DFT results

| crystal | symmetry | theory | result | lab value |
|---|---|---|---|---|
| Ti3W4C7 | R-3m | DFT-r2SCAN | density 11.22 g cm⁻³; formation energy with respect to competing phases -4 meV atom⁻¹; atomisation energy per atom 7.64 eV/atom; DOS at the Fermi level 0.09 per eV per atom | - |
| GaNi<sub>12</sub>Te<sub>20</sub>Br<sub>3</sub> | P-3m1, #164 | r²SCAN+rVV10 | density 6.85 g cm⁻³; formation energy with respect to competing phases 29 meV atom⁻¹; atomisation energy per atom 3.52 eV/atom; DOS at the Fermi level 0.47 per eV per atom | - |
| PbPt<sub>6</sub>U | P4/mmm, #123 | DFT-r2SCAN | density 19.02 g cm⁻³; formation energy with respect to competing phases 65 meV atom⁻¹; atomisation energy per atom 5.78 eV/atom; DOS at the Fermi level 0.32 per eV per atom | - |
| MoO<sub>3</sub> | C2/c, #15 | DFT-r2SCAN | density 4.01 g cm⁻³; atomisation energy per atom 5.57 eV/atom | MoO3 (molybdite, orthorhombic, Pnma): density 4.692 g/cm³ (294 K); MoO3 (rhombic, Pnma): cohesive energy 5.5367 eV per atom (0 K) |
| RhAgS<sub>2</sub> | R-3m, #166 | r²SCAN+rVV10 | density 5.99 g cm⁻³; formation energy with respect to competing phases -5 meV atom⁻¹; atomisation energy per atom 4.24 eV/atom | - |
| CuPdSc<sub>3</sub> | P4/nmm, #129 | DFT-r2SCAN | density 5.34 g cm⁻³; formation energy with respect to competing phases 53 meV atom⁻¹; atomisation energy per atom 4.46 eV/atom; DOS at the Fermi level 0.73 per eV per atom | - |
| ordered Ba<sub>0.2</sub>Sr<sub>0.8</sub>O | C2/m, #12 | r²SCAN+rVV10 | density 5.31 g cm⁻³; formation energy with respect to competing phases 17 meV atom⁻¹; atomisation energy per atom 5.41 eV/atom | - |
| Mn<sub>2</sub>Mg<sub>3</sub>Te<sub>5</sub> | Imm2, #44 | DFT-r2SCAN | density 4.14 g cm⁻³; formation energy with respect to competing phases 14 meV atom⁻¹; atomisation energy per atom 3.16 eV/atom | - |
| LuO<sub>2</sub>H | Pnma, #62 | DFT-r2SCAN | density 7.60 g cm⁻³; formation energy with respect to competing phases 18 meV atom⁻¹; atomisation energy per atom 5.91 eV/atom | - |
| K6SeS2 | Immm | DFT-r2SCAN | density 1.98 g cm⁻³; formation energy with respect to competing phases 2 meV atom⁻¹; atomisation energy per atom 2.78 eV/atom | - |
| Lu<sub>5</sub>Ge<sub>3</sub> | I4/mcm, #140 | DFT-r2SCAN | density 9.90 g cm⁻³; formation energy with respect to competing phases 90 meV atom⁻¹; atomisation energy per atom 4.94 eV/atom; DOS at the Fermi level 0.53 per eV per atom | - |
| AlNdCaO<sub>4</sub> | Cmcm, #63 | DFT-r2SCAN | density 5.57 g cm⁻³; formation energy with respect to competing phases 18 meV atom⁻¹ | AlNdCaO4 (K2NiF4 type, I4/mmm): density 5.52 g/cm³ |
| SnMgNa<sub>2</sub>Si<sub>4</sub>O<sub>12</sub> | P2/c, #13 | DFT-r2SCAN | density 3.70 g cm⁻³; formation energy with respect to competing phases -25 meV atom⁻¹; atomisation energy per atom 5.75 eV/atom | - |
| Sc<sub>18</sub>CsC<sub>9</sub> | P-31m, #162 | DFT-r2SCAN | density 2.81 g cm⁻³; formation energy with respect to competing phases 80 meV atom⁻¹; atomisation energy per atom 5.54 eV/atom; DOS at the Fermi level 0.58 per eV per atom | - |
| CuCrO4 | Cmcm | DFT-r2SCAN | density 4.28 g cm⁻³; atomisation energy per atom 4.56 eV/atom | - |
| Sn<sub>29</sub>Ni<sub>16</sub>La<sub>12</sub>Ba<sub>4</sub>Sb<sub>3</sub> | Cmm2, #35 | DFT-r2SCAN | density 7.47 g cm⁻³; formation energy with respect to competing phases 31 meV atom⁻¹; atomisation energy per atom 4.29 eV/atom; DOS at the Fermi level 0.45 per eV per atom | - |